1. hexagonal Ba3BiNa3Sb2 (#189): DD-r2SCANH theoretical electronic band gap 1.5 eV